First-principles data

Q: What does r2SCAN give for Sc<sub>6</sub>IrO<sub>12</sub> (R-3)?
A: The shear modulus G is 77 GPa and the Young's modulus E is 201 GPa.